Computed values

- amorphous InGaZnO4, Ga atom (bonded to 5 O; 3.74 Å from the defect) at interstitial H (charge -1; as a hydroxyl; nearest metals Zn at 2.4 Å, Ga at 2.5 Å, Ga at 2.5 Å, In at 2.7 Å and Zn at 3.2 Å): LAK on r²SCAN geometries (remark: such values missed their lab check; a learned potential made the glass; metals trap two of the electrons, and in HSE06 such forms are almost never as stable as charge +1; includes a lasting rearrangement of the glass; the sign means little, as η is near 1) ⁷¹Ga C_Q -12.1 MHz
- 4H-SiC (P63mc), C on Si's site next to a vacancy of Si, 4H polytype, charge -2, spin 1, on the hexagonal site of Si and the quasi-cubic site of Si, about C1 symmetry, nucleus: C with 3 Si at 1.80 to 1.81 Å, 3.39 Å from the atom with the most spin: DFT-HSE06 ¹³C hyperfine A-tensor eigenvalue closest to zero 21.6 MHz, ¹³C hyperfine principal value A_2 (intermediate in magnitude) 22.2 MHz, principal ¹³C hyperfine coupling constant of largest magnitude 64.3 MHz, core-polarization contribution to the ¹³C isotropic hyperfine coupling constant -16.3 MHz
- chlorinated monoclinic HfO2(-111), with 9.2 Cl per nm², reaction Hf* + 4 Cl* + 4 CH4(g) → Hf vacancy + Hf(CH3)4(g) + 4 HCl(g) at a top Hf atom (originally bonded to 4 O and 3 Cl), 1.31 nm² cell: rev-vdW-DF2//r²SCAN+rVV10 (remark: r2SCAN+rVV10 missed its lab check on which materials etch; includes the strain of a crowded layer; may include a rearrangement of the surface) ΔE_rxn per atom removed (overall reaction) 9.57 eV
- bare (110)-oriented molybdenum surface, surface Mo atom (bonded to 10 Mo, and to 3 C of the adsorbate; level with the adsorbate-free surface's top heavy atom) beside the adsorbed product of the step aniline → NHPh* + H* (aniline dissociates at a bond to H), 0.89 nm⁻² coverage: r²SCAN+rVV10 (remark: the product may have lower forms) length of the shortest molybdenum–molybdenum bond 2.64 angstrom, d_max(Mo–Mo) 3.19 angstrom, minimum Mo–C bond distance to the adsorbed species 2.20 angstrom, longest Mo–C bond length to the adsorbate 2.56 angstrom
- the reaction Ru(EtCp)(dmpd)* + H* → Ru(EtCp)* + Hdmpd* on Ru(10-15), Hdmpd: 2,4-dimethyl-1,3-pentadiene, dmpd: 2,4-dimethylpentadienyl: optB88-vdW//rev-vdW-DF2 (remark: this method puts whole depositions too far uphill) reaction energy with each species adsorbed separately -1.73 eV
- gaseous SiH3Me, name: methylsilane: B2GP-PLYP-D3(BJ)//ωB97X-D3(BJ) (remark: not checked against measurements) first vertical ionization energy 11.65 eV, adiabatic ionisation potential (AIP) 10.35 eV
- yttrium–silicon co-doped tetragonal HfO2 (P42/nmc), on 12.5% and 6.25% of cation sites respectively, with 3.12% of O sites vacant as compensation, zero stress, one Hf26Y4Si2O62 special quasirandom structure (SQS): HSE06 on r²SCAN+rVV10 geometries (remark: the same calculation in r2SCAN+rVV10 missed its lab check; the polar phase is strongly distorted) energy relative to the polar orthorhombic Pca2_1 phase -51.7 meV per formula unit
- solid Co(hmds)(tmeda)(C4H14NSi2) (C4H14NSi2 has SMILES C[SiH](C)[N-][SiH](C)C), P21 molecular crystal, primitive cell of 2 formula units: PBE0-D4//rev-vdW-DF2 (remark: the same calculation in rev-vdW-DF2 missed its lab check on differences between like compounds) ΔE_sub (static, no vibrations) 122.5 kJ/mol, heat of sublimation at 298 K (approximated as static energy − 2RT) 117.5 kJ/mol, D4 dispersion correction to the static sublimation energy 132.6 kJ/mol
- amorphous SiO2 with 4.1 OH per nm², reaction O-[C5H13O2Si]* + RuCp2 → O-Ru(C5H5)* + [C5H13O2Si]C5H5 (RuCp2 = bis(cyclopentadienyl)ruthenium) at a full inhibitor layer of trimethoxy(propyl)silane (bound by Si(nPr)(OMe)3 + H* → SiC5H13O2* + CH4O; 2.8 per nm²), less one molecule per cell,, 1.45 nm² cell, gas at 10 Pa: transition-state theory on rev-vdW-DF2//r²SCAN+rVV10 (remark: not checked against measurements; a higher saddle may lie on the way; from a constrained structure, not a true saddle; one patch of a glass that a learned potential made; the separated products may be too high; the slab has a lower form; with estimated vibrations) log10 of the net rate per site in s⁻¹ at 150 °C, for this reaction in the absence of competing ones -38.9, log10 of the net rate per site in s⁻¹ at 250 °C, for this reaction in the absence of competing ones -31.6, log10 of the net rate per site in s⁻¹ at 350 °C, for this reaction in the absence of competing ones -26.7
- W(110) whose terrace holds 8.0 F atoms per nm², etch step *WO2 + *F → WO2F(g) (the W is an adatom, and takes F from the terrace), 1.13 nm² supercell: RPBE//r²SCAN+rVV10 (remark: not checked against measurements; the open-shell product is less sure) reaction energy including product desorption 2.51 eV, energy change on desorption of the gaseous product 2.58 eV, desorption energy of the gaseous product from its lowest adsorbed form found 3.08 eV
- SiBrCl2 adsorbate on a Mo/Si-terminated (110) slab of tetragonal MoSi2: RPBE//rev-vdW-DF2 (remark: the same calculation in rev-vdW-DF2 missed its lab check) formation energy relative to HCl(g), SiH4(g), HBr(g) and H2(g) -2.78 eV
- N-decorated O vacancy near the interface of amorphous HfO2 on amorphous InGaZn4O7, 0.2 angstroms inside the HfO2 (amorphous) from interface 1: DFT-r2SCAN (remark: one site in one model; shallow levels aren't counted; includes a wider rearrangement of the stack) equilibrium charge state for E_F = E_VBM of a-InGaZn4O7 3 e, stable charge q with the Fermi energy at the amorphous InGaZn4O7 conduction-band edge -1 e
- Si(100)-(2×1), with one OH and one H on each dimer, and every OH on the same side of the row, reaction Si-H* + Ru(EtCp)2 → Si-Ru(EtCp)* + EtCpH (Ru(EtCp)2 = bis(ethylcyclopentadienyl)ruthenium) at a full inhibitor layer of (dimethylamino)trimethylsilane (bound by SiMe3(NMe2) + H* → SiC3H9* + C2H7N; 3.4 per nm²), less one molecule per cell,, 1.18 nm² cell, gas at 10 Pa: transition-state theory on r²SCAN+rVV10 (remark: not checked against measurements; with estimated vibrations) activation energy of the reaction from the adsorbed state, from the local Arrhenius slope at 250 °C 3.51 eV, log₁₀ of the Arrhenius prefactor for the surface reaction starting from the adsorbed state, in s⁻¹, at 250 °C 11.1, log10 of the surface reaction rate constant relative to the adsorbed state, k in s⁻¹, T = 250 °C -22.7, log10(k_−1/s⁻¹) for the reverse step at 250 °C 2.8, log10 of the fraction of impinging molecules that react at 250 °C -33.1
- a-In–Ga–Zn–O with cation ratio In:Ga:Zn = 3:1:1, In atom (bonded to 5 O; 2.78 Å from the defect) at interstitial H (charge +1; as a hydroxyl; nearest metals In at 2.5 Å, Ga at 2.6 Å, In at 2.7 Å, In at 2.7 Å and In at 2.8 Å): LAK on r²SCAN geometries (remark: such values missed their lab check, which had only other elements; a learned potential made the glass) nuclear quadrupole interaction constant C_Q(¹¹⁵In) -329 MHz
- single Hf atom adsorbed on Ta(110): r²SCAN+rVV10 (remark: this method missed its lab check on metal adatoms) adsorption energy relative to the free atom (negative = bound) -6.086 eV
- gaseous InH2(AsH3), name: (arsine)dihydridoindium: ωB97M-V without VV10//ωB97X-D3(BJ) permanent dipole moment (PDM) 3.15 D
- hydroxylated m-ZrO2(-111) with 4.5 bridging OH/nm², reaction [C6H6N]* + Ru(EtCp)2 → EtCp* + [C6H6N]Ru(EtCp)* (Ru(EtCp)2 = bis(ethylcyclopentadienyl)ruthenium) at a full inhibitor layer of aniline (bound by aniline + OH* → C6H6N* + H2O; 2.3 per nm²), in-plane cell area 1.33 nm², pressure of the gas 10 Pa: transition-state theory on r²SCAN+rVV10 (remark: not checked against measurements; from a constrained structure, not a true saddle; with estimated vibrations) log₁₀ of the Arrhenius prefactor for the surface reaction starting from the adsorbed state, in s⁻¹, at 250 °C 12.5, log10 of the surface reaction rate constant relative to the adsorbed state, k in s⁻¹, T = 250 °C -6.9
- gas-phase reaction MoOCl4 + Si(OOH)(OSiH3)3 → MoO(OOSi(OSiH3)3)Cl3 + HCl, second reactant: a molecular model of a hydroperoxide; surface modeled: silica: transition-state theory with Eckart tunneling on r²SCAN-D4//ωB97X-D3(BJ) (remark: not checked against measurements) log10 of the high-pressure-limit rate constant (cm³ molecule⁻¹ s⁻¹) at 100 °C -16.6, log10 of the high-pressure-limit rate constant (cm³ molecule⁻¹ s⁻¹) at 200 °C -16.7, log10 of the high-pressure-limit rate constant (cm³ molecule⁻¹ s⁻¹) at 300 °C -16.6, log10 of the high-pressure-limit rate constant (cm³ molecule⁻¹ s⁻¹) at 400 °C -16.6
- isolated slab with 6 metal-atom layers built from bulk antipolar Pbca Hf0.5Zr0.5O2 in the (100) orientation, orientation given in the axes of a 10.0 × 5.2 × 5.1 Å cell, Hf planes alternating with Zr planes, both faces clean: r²SCAN+rVV10 (remark: not checked against measurements) average bond length of 2-fold coordinated surface O 1.98 angstrom, ⟨q_Bader⟩ of surface O_2c -1.23 e, average bond length of 4-fold coordinated surface O 2.22 angstrom, ⟨q_Bader⟩ of surface O_4c -1.37 e
- CuAl2 (I4/mcm), native copper interstitial: PBEsol + dilute-defect thermodynamics (remark: not checked against measurements) effective E_f of the defect in stoichiometric material at low T 1.19 eV
- gas-phase reaction TiEt → Ti + Et: a collision-limit estimate on CCSD(T)//PBE0-D3(BJ) (remark: not checked against measurements; a ground state's spin is unsure) common logarithm of an upper bound on the high-pressure-limit rate constant in s⁻¹ at 200 °C -2.5, common logarithm of an upper bound on the high-pressure-limit rate constant in s⁻¹ at 300 °C 0.9, common logarithm of an upper bound on the high-pressure-limit rate constant in s⁻¹ at 400 °C 3.2
- organosilicate glass (SiCOH) with CH3/Si = 2/3 (Si27C18O45H54 model), one He atom, lowest-energy site in one cell, centered 3 Å from the nearest atom of the pristine glass, shortest contact He–H 3.01 Å: r²SCAN on r²SCAN+rVV10 geometries (remark: not checked against measurements; the glass is a bond-switching model) solution energy E_sol (gas-phase reference, negative = bound) -0.01 eV
- zinc blende GaAs, vacant gallium site, ground-state configuration in each charge state: DD-r²SCAN charge-state -3 relaxation volume, Fermi level pinned to the valence band edge -12.4 Å3, relaxation volume ΔV_rel of the -3 charge state, Fermi energy at the conduction band edge -67.2 Å3, slope of defect formation energy vs. (001) biaxial tensile strain, charge state -3, Fermi level at VBM 66 meV/%, strain coefficient of the formation energy for uniaxial stress along [110], tension positive, charge state q = -3, E_F = VBM 33 meV/%
- amorphous oxide of Ga and Zn in the atomic ratio 5:1, Ga atom (neighbours O at 1.84, 1.84, 1.86 and 1.88 Å; nearest metal Ga at 3.01 Å; 4.28 Å from the defect) at interstitial H (charge 0; as H on metal; nearest metals Zn at 1.8 Å, Zn at 2.3 Å, Ga at 2.5 Å, Ga at 2.9 Å and Ga at 3.1 Å): DFT-r2SCAN (remark: a learned potential made the glass; this form is never the stable one in HSE06) N_s↑ − N_s↓ in the atom's PAW sphere 0.002 electrons, p component of the local spin magnetization in the PAW sphere 0.004 electrons, d-orbital spin population in the atom's PAW sphere 0.001 electrons
- RuTi (Pm-3m), tungsten replacing ruthenium, rich conditions defined by equilibrium with the elemental solids or by vacancy formation energies falling to zero, other intermetallic or compound phases disregarded: PBEsol on r²SCAN geometries (remark: not checked against measurements) W impurity formation energy in the Ru-rich limit, referenced to bulk W 1.29 eV, W impurity formation energy in the Ti-rich limit, referenced to bulk W -0.22 eV
- a-Al2O3 (7.2 OH/nm²), reaction O-H* + HfCl4 → O-HfCl3* + HCl at a full inhibitor layer of bis(dimethylamino)dimethylsilane (bound by SiMe2(NMe2)2 + H* → SiC4H12N* + C2H7N; 1.8 per nm²), in-plane cell area 1.11 nm², pressure of the gas 10 Pa: transition-state theory on HSE06-D3(BJ)//r²SCAN+rVV10 (remark: not checked against measurements; a lower path may exist; from a constrained structure, not a true saddle; one patch of a glass that a learned potential made; the slab has a lower form; the top may be a constrained point on the way into the layer; with estimated vibrations) activation energy of the reaction from the adsorbed state, from the local Arrhenius slope at 250 °C 1.20 eV, log10 of the surface reaction rate constant relative to the adsorbed state, k in s⁻¹, T = 250 °C 2.8, log10 of the fraction of impinging molecules that react at 250 °C -1.3
- substitutional Y on the Hf site with a paired O vacancy at the 180° domain boundary on the (100) plane in polar Pca2₁ HfO2, same sign of tetragonal distortion in both domains, no polar-layer offset, defect of charge +1 at fractional coordinates (0, 0, 0) and (0.25, -0.25, 0.25) of the paraelectric parent, 3-coordinated oxygen site, wall area 51 Å² per defect: r²SCAN on r²SCAN+rVV10 geometries (remark: not checked against measurements; the defect changes its form as the wall passes; uncorrected for its images' field, which can attract the wall) defect energy offset between the two domains, magnitude 0.117 eV
- a-In–Ga–Zn–O with cation ratio In:Ga:Zn = 1:1:4, O atom (neighbours Ga at 1.85 Å (which has 4 O), Ga at 1.88 Å (3 O), Zn at 2.01 Å (5 O); 2.78 Å from the defect) at an O vacancy (charge 0; the missing O was bonded to 1 In, 1 Ga and 1 Zn; nearest metals Ga at 1.4 Å, In at 1.8 Å, Zn at 2.5 Å, In at 3.5 Å and In at 3.5 Å), spectrum broadened by 1 eV, photon energies calibrated using the experimental ZnO peak: LAK with a full core hole on r²SCAN geometries (remark: such values missed their lab check; a learned potential made the glass) rising-edge energy at 0.25 Mb in the O K-edge absorption spectrum 531.91 eV, O K-edge XAS centroid (528–548 eV) 538.66 eV, O K-edge NEXAFS peak position (1st of 3) 535.3 eV, O K-edge absorption peak energy (2nd of 3 peaks) 537.1 eV, O K-edge XANES peak position (peak 3 of 3) 545.6 eV
- regular Si-Ge bond near the interface of SiO2 on Ge(001), 0.2 Å into the amorphous SiO2 from interface 2, total charge 0, reaction: Si-Ge + H2 → Si-H + H-Ge: DFT-r2SCAN (remark: one path at one site in one model; the reactants have a lower arrangement; only H's modes are counted; not checked against measurements) ΔZPE of the forward barrier for H 0.013 eV, ZPE correction to E_a,fwd with D in place of H 0.009 eV, zero-point correction to the reverse barrier with hydrogen -0.093 eV, ΔZPE of the reverse barrier with deuterium -0.066 eV, ZPE correction to the reaction energy (H) 0.106 eV, ΔE_ZPE (reaction, D) 0.075 eV
- gas-phase WOF4···AlH(CH3)2 adduct formed prior to ligand exchange to WH(O)F3 and Al(CH3)2F, multiplicity: singlet: r²SCAN-D4//ωB97X-D3(BJ) (remark: not checked against measurements) relative enthalpy ΔH at 298 K (isolated reactants taken as zero) -109.7 kJ/mol
- a-InGaZnO (In:Ga:Zn = 5:1:6) with one O atom replaced by Cl, on O site, pre-defect bond distances to Ga/In/In = 1.82/2.13/2.19 Å: HSE06 (relaxed in HSE06) (remark: a learned potential made the glass; not checked against measurements; one site in one model) reaction energy for filling the oxygen vacancy with ½Cl2 (charge state 0 → +1, Fermi level at the CBM, negative if favorable) -2.00 eV, reaction energy for filling the oxygen vacancy with ½Cl2 (charge state +2 → +1, Fermi level at the CBM, negative if favorable) -1.14 eV
- vacancy-compensated B-doped Hf0.5Zr0.5O2 (monoclinic, P21/c) with 6.25% B on cation sites and 1.56% vacancies on O sites, zero stress, one Hf15Zr15B2O63 special quasirandom structure (SQS): DFT-r2SCAN (remark: not checked against measurements) one third of the trace of the optical dielectric tensor 4.54